formula; space group; system; method; remark; result
Ni5MoTaW; Cm; -; LDA; -; density of electronic states g(E) within roughly 0.2 eV on either side of the Fermi level 1.072 states/eV per atom
AlAuS2; P4_2/m; -; LDA; doubtful: it relaxed to a cell whose proportions differ from the given one's by over 8%; Debye characteristic temperature from elastic data 170.4 K
C10H8BrN3O2; P2_1/m; +2% biaxial strain in the (001) plane, other dimensions held; EV93; doubtful: the k-points may have missed a band edge, or a crossing of bands; hole effective mass m_h* harmonically averaged over directions 6.737 m_e
Ca2N2I; C2/c; -; HSE06; -; density of electronic states g(E) within roughly 0.2 eV on either side of the Fermi level 0.151 states/eV per atom